With SevenNet-l3i5 (machine-learned potential), we obtain for Ni3Pt2Co2 (Cm, no. 8) a G_Hill of 84.39 GPa, an aggregate Young's modulus Y (VRH) of 225.6 GPa, an isotropic Poisson ratio (VRH) of 0.337, an aggregate compressional wave velocity VP of 5.085 km/s, a shear sound speed (polycrystalline) of 2.523 km/s and an elastic Debye temperature θD of 365.8 K. With PBEsol, we obtain for ReSTe (F-43m, no. 216) a G_Hill of 46.51 GPa, an aggregate Young's modulus Y (VRH) of 117.2 GPa, an elastic tensor component C11 of 134.7 GPa, an elastic tensor component C12 of 54.32 GPa, an elastic tensor component C44 of 51.28 GPa and an isotropic Poisson ratio (VRH) of 0.259. With SevenNet-l3i5 (machine-learned potential), we obtain for AlCr3N2 (P63/mmc, no. 194) (in the unit cell of Ti3AlN2) a G_Hill of 35.45 GPa, an aggregate Young's modulus Y (VRH) of 98.48 GPa, an elastic tensor component C11 of 210.0 GPa, an elastic tensor component C12 of 122.9 GPa, an elastic tensor component C13 of 110.0 GPa and an elastic tensor component C33 of 224.8 GPa. With MACE-MPA-0 (machine-learned potential), we obtain for Nb2Rh2In (I4/mmm) a G_Hill of 33.19 GPa, an aggregate Young's modulus Y (VRH) of 91.08 GPa, an elastic tensor component C11 of 183.5 GPa, an elastic tensor component C12 of 156.8 GPa, an elastic tensor component C13 of 113.0 GPa and an elastic tensor component C33 of 102.4 GPa.